Simulation summary

| formula | symmetry | functional | remark | result |
|---|---|---|---|---|
| BaMgGa2 | I41/amd | r2SCAN+rVV10 | - | density 4.05 g/cm^3; decomposition energy ΔE$_d$ (compound minus competing phases) 268 meV per atom; cohesive energy 2.72 eV/atom; Fermi-level density of states 0.37 per eV per atom |
| RbY$_2$AsTe$_2$ | P6$_3$/mmc | r2SCAN+rVV10 | - | bulk modulus 43 GPa |
| Ba$_2$SrSiO$_5$(112) surface | I4/mcm | r2SCAN | may be polar | surface energy σ 1.4 J m⁻² |
| Fe$_3$CoSi$_4$(10$\bar{1}$1) surface | R3 | r2SCAN | - | surface energy σ 2.1 J m⁻² |
| FeW4(N3)23NF | P1 | r2SCAN+rVV10 | - | average volume per atom 14 Å³ per atom |
| LuSbO3 | Pnma | r2SCAN | - | density 8.07 g/cm^3; decomposition energy ΔE$_d$ (compound minus competing phases) 143 meV per atom; cohesive energy 5.58 eV/atom |
| inverse spinel nickel gallate | Imma | r2SCAN+U | - | average volume per atom 10 Å³ per atom |
| Ti$_2$Fe$_4$SnSi | P4/mmm | r2SCAN | - | G 148 GPa; elastic modulus (E) 352 GPa |